DFT results

- gaseous N2H2, name: diazene: binary-encounter-Bethe (BEB) theory on Hartree-Fock orbitals with an ωB97M-V threshold maximum total electron-impact ionization cross section 4.09 Å²
- melt-quenched amorphous InGaZnO4 (quench rate 270 K/ps), In atom (neighbours O at 2.10, 2.16, 2.22, 2.23, 2.24 and 2.27 Å; nearest metal Zn at 3.10 Å; 5.0 Å from the defect) at an O vacancy (charge +1; the missing O was bonded to 2 In, 1 Ga and 1 Zn; nearest metals Ga at 1.9 Å, Zn at 2.0 Å, In at 2.2 Å, In at 2.3 Å and Ga at 3.7 Å): DFT-r2SCAN (remark: not checked against measurements; a learned potential made the glass; it may ionize in a larger cell; this method's Ga and In couplings were 30 to 70% too small in two measured radicals; the isotropic part lacks core polarization; this form is never the stable one in HSE06) isotropic hyperfine parameter a for In-115 256 MHz, ¹¹⁵In HFCC (smallest-magnitude principal component) 253 MHz, ¹¹⁵In A-tensor principal value (middle by absolute value) 254 MHz, ¹¹⁵In hyperfine coupling tensor principal component (largest in magnitude) 262 MHz
- amorphous In-Ga-Zn-O (In:Ga:Zn = 2:3:1), O atom (neighbours Ga at 1.85 Å (which has 4 O), In at 2.09 Å (5 O), In at 2.17 Å (5 O); 2.74 Å from the defect) at an O vacancy holding one H (charge -1; as H on metal; the missing O was bonded to 2 In, 1 Ga and 1 Zn; nearest metals In at 1.5 Å, In at 1.8 Å, In at 2.6 Å, In at 2.8 Å and Ga at 3.4 Å): LAK on r²SCAN geometries (remark: such values missed their lab check; a learned potential made the glass; metals trap two of the electrons, and in HSE06 such forms are almost never as stable as charge +1) ¹⁷O quadrupole coupling constant (C_Q) 5.41 MHz, ηQ 0.28
- borophosphosilicate glass with three B and two P to 14 Si (modelled as Si28B6P4O75), reaction P-O + H2 → P-H + H-O of one molecule with one P-O bond, at one 1.58 Å bond picked for a low transition state, with the attacked P bonded to 4 O, and the leaving O to 1 P and 1 Si at an angle of 122° to the bond: PBE0-D3(BJ) on r²SCAN+rVV10 geometries (remark: the glass is a bond-switching model) theoretical Eg(Γ) before the molecule arrives 7.63 eV, theoretical Γ-point band gap of the supercell in the pre-reaction complex 7.70 eV, theoretical Γ-point band gap of the product supercell 7.90 eV
- hydroxyl-terminated α-Al2O3(0001) (15.3 μ-OH/nm²), band of the bend of OH bonded to two Al (the highest in wavenumber of 3 such; 4 modes per cell) at the reacting site after the step O-H* + MoF6 → O-MoF5* + HF, 1.4 nm² per periodic cell: r²SCAN+rVV10 (remark: not checked against measurements; the product may have lower forms) IR intensity per cell with the field normal to the surface 35 km/mol
- amorphous SiOCN containing 11 atomic percent hydrogen (modeled as Si40O40N18C10H14), reaction Si-O + H2 → Si-H + H-O of one molecule with one Si-O bond, at one 1.68 Å bond picked for a low transition state, with the attacked Si bonded to 2 O, 1 N and 1 C, and the leaving O to 2 Si at an angle of 153° to the bond: transition-state theory on r²SCAN+rVV10 (remark: not checked against measurements; the glass is a bond-switching model; no tunnelling or back reaction) log10 of the pre-exponential factor in s⁻¹ at 25 °C, including the zero-point contribution 11.2, log10 of the rate constant in s⁻¹ from the pre-reaction complex at 400 °C -2.6, log10 per-bond rate (s⁻¹, equilibrated with 1 bar of gas, 400 °C) -6.6, log10 of the pre-exponential factor in s⁻¹ at 400 °C, including the zero-point contribution 11.1, log10 of the rate constant in s⁻¹ from the pre-reaction complex at 900 °C 3.0, log10 per-bond rate (s⁻¹, equilibrated with 1 bar of gas, 900 °C) -1.0
- GeH4 adsorbed on bare Mo(110), coverage 0.89 per nm², reacted: split into GeH (on Mo) and 3 × H (on Mo), 3 Ge-H bonds opened: vdW-DF2 shortest Ge-Mo bond length between adsorbate and surface 2.58 Å
- NO on EtCp-precovered Ru(0001) (1.9 EtCp/nm²), slab cell with a surface area of 1.59 nm²: RPBE//rev-vdW-DF2 (remark: the same calculation in rev-vdW-DF2 missed its lab check on clean surfaces; the clean surface's cell may differ in width) weakening of adsorption relative to the clean surface (positive if weaker) -0.22 eV